Crystal	System	Functional	Remark	Gibbs free energy barrier at 25 °C (largest rise from the reactants or any preceding minimum) [kJ/mol]
breaking of the B–F bond of [B(OH)$_3$-F]⁻(aq) by a water molecule with the aid of HF	3 further explicit waters, etchant at 1 mol/L, a second alternative to the lowest path found, dissociative path	r2SCAN-D4/SMD//B3LYP-D4	this method missed its lab check	36.1